First-principles data

Ru substituting for Mo at the coincidence interface of tetragonal MoSi2(110) with β-Si3N4(0001) (substituting on the most open Mo site, one solute atom per 0.53 nm², matched at 3:1 surface cells, rotated by 29.9°, Si3N4 strained by 3.1% and 2.8%) was studied in r²SCAN (remark: not checked against measurements; an idealized interface, with no sites tried inside the Si3N4), where its E_seg vs. substitutional solute in bulk MoSi₂ (E_seg < 0: segregation favored) equals -2.24 eV.
manganese substituted for molybdenum at the (103)[010] symmetrical tilt grain boundary in C11b-structured MoSi₂ (one solute atom per 0.99 nm²) was studied in r²SCAN (remark: not checked against measurements), where its impurity segregation energy at the most favourable site with respect to a substitutional lattice site in bulk MoSi₂ (negative = exothermic) equals -0.26 eV.